First-principles data

[r2SCAN+rVV10] In6As10O23 (Cm): magnetic moment = 0.0 μB/atom
[r2SCAN+U] VOsO4 (I41md): magnetic moment = 0.0 μB/atom
[vdW-DF3-opt2] Sb2Te2S (R-3m): magnetic moment = 0.0 μB/atom
[r2SCAN+U] WTiO4 (P2/m): magnetic moment = 0.0 μB/atom
[r2SCAN] SrLa2SnTe2 (P-3m1): magnetic moment = 0.0 μB/atom
[r2SCAN] TcHfSb (F-43m): magnetic moment = 0.0 μB/atom
[r2SCAN] RuInO3 (Cmcm): magnetic moment = 0.0 μB/atom
[r2SCAN] GaMn4Ge (P-6m2): magnetic moment = 0.0 μB/atom
[r2SCAN+rVV10] PdH2S4O14 (P21/c) (remark: the magnetic order is undecided): magnetic moment = 0.1 μB/atom
[r2SCAN] Ta5Ge (Pm): magnetic moment = 0.0 μB/atom
[r2SCAN] RuCo2Tc (P3m1) (remark: the magnetic order is undecided): magnetic moment = 0.8 μB/atom
[r2SCAN] NbSc4B4O3 (P-3m1): magnetic moment = 0.0 μB/atom